## orthorhombic HfSn3O8 (Pmmm, orthorhombic)
rVV10 results
remark: doubtful: it includes the strain energy of another functional's geometry
ΔE_f: -2.30 eV/atom

## Cr8N (Fm-3m)
DFT (r2SCAN) results
remark: doubtful: a missing or small moment may come from starting with too little spin, or none
ΔE_f: 0.39 eV/atom

## orthorhombic In2SnO5 (Cmcm, orthorhombic)
DFT (LDA) results
remark: doubtful: it includes the strain energy of another functional's geometry
ΔE_f: -1.94 eV/atom

## W2PtRu (Amm2)
hybrid DFT (HSE06) results
remark: doubtful: it includes the strain energy of another functional's geometry
ΔE_f: -0.02 eV/atom

## InAl4P5 (I-4)
DFT (r2SCAN) results
ΔE_f: -0.67 eV/atom

## trigonal InAl3P3As (P3m1, trigonal)
hybrid DFT (HSE06) results
ΔE_f: -0.58 eV/atom

## trigonal RbNa5P2 (P3m1, trigonal)
DFT-PBEsol results
ΔE_f: -0.29 eV/atom

## orthorhombic La4AsTe3 (Cmmm, orthorhombic)
DFT (r2SCAN) results
ΔE_f: -1.88 eV/atom

## hexagonal La2ZnAgGe2 (P-6m2, hexagonal)
vdW-DF-cx results
remark: doubtful: it includes the strain energy of another functional's geometry
ΔE_f: -0.67 eV/atom

## RuNi2Si3 (P4/mmm)
hybrid DFT (HSE06) results
ΔE_f: -0.47 eV/atom

## tetragonal ZnIn6SiN8 (P-42m, tetragonal)
BLYP results
remark: doubtful: it includes the strain energy of another functional's geometry
ΔE_f: -0.12 eV/atom

## tetragonal Ru2Pt3Ag (P4/mmm, tetragonal)
MACE-MPA-0 (machine-learned potential) results
ΔE_f: 0.05 eV/atom

## trigonal Li6NCl3 (P-3m1, trigonal)
DFT (r2SCAN) results
ΔE_f: -1.46 eV/atom

## orthorhombic KZnAuSe2 (Cmme, orthorhombic)
hybrid DFT (HSE06) results
ΔE_f: -0.81 eV/atom

## Ba4MgTe5 (R-3m)
hybrid DFT (HSE06) results
ΔE_f: -1.78 eV/atom

## tetragonal HfGeO4 (I41/amd, tetragonal)
DFT-PBEsol results
ΔE_f: -2.64 eV/atom

## orthorhombic TiTaWMo (Cmm2, orthorhombic)
DFT (r2SCAN) results
ΔE_f: -0.04 eV/atom

## tetragonal CuGeP2 (I-42d, tetragonal)
DFT (LDA) results
remark: doubtful: it includes the strain energy of another functional's geometry
ΔE_f: -0.06 eV/atom

## orthorhombic W3Mo (Cmmm, orthorhombic)
SevenNet-l3i5 (machine-learned potential) results
ΔE_f: -0.03 eV/atom

## tetragonal ZrTi2Ru (P4/mmm, tetragonal)
rev-vdW-DF2 results
ΔE_f: -0.37 eV/atom

## monoclinic Ir4Mg4AlB (C2/m, monoclinic)
BEEF-vdW results
ΔE_f: -0.48 eV/atom

## hexagonal Ru2Ge (P-62m, hexagonal)
optB88-vdW results
remark: doubtful: it includes the strain energy of another functional's geometry
ΔE_f: 0.09 eV/atom

## tetragonal V2WSi2 (P4/mbm, tetragonal)
rSCAN results
ΔE_f: -0.39 eV/atom

## monoclinic AlInSe2 (Cm, monoclinic)
DFT-PBEsol results
remark: doubtful: it relaxed to a cell whose proportions differ from the given one's by over 8%
ΔE_f: -0.61 eV/atom

## orthorhombic Mo4Cu3Pt (Fmm2, orthorhombic)
rev-vdW-DF2 results
remark: doubtful: it includes the strain energy of another functional's geometry
ΔE_f: 0.08 eV/atom

## monoclinic IrPtAl4 (C2/m, monoclinic)
hybrid DFT (HSE06) results
ΔE_f: -0.87 eV/atom

## cubic GaSe (Fm-3m, cubic)
r2SCAN+D3(BJ) results
ΔE_f: -0.41 eV/atom
experiment: GaSe (phase not stated): formation enthalpy = -38 kcal/mol (298 K)

## tetragonal TaRh2Al (P4/mmm, tetragonal)
r2SCAN+rVV10 results
ΔE_f: -0.85 eV/atom

## rhombohedral Cd3Mg2Te5 (R3m, rhombohedral)
DFT (r2SCAN) results
ΔE_f: -0.76 eV/atom

## Sc2PbS4 (R-3m)
DFT (LDA) results
remark: doubtful: it includes the strain energy of another functional's geometry
ΔE_f: -0.78 eV/atom

## trigonal Ga3AlSbAs3 (P3m1, trigonal)
SevenNet-l3i5 (machine-learned potential) results
ΔE_f: -0.30 eV/atom

## NiAuIn4 (P4/mmm)
PET-OMat-S (machine-learned potential) results
ΔE_f: -0.19 eV/atom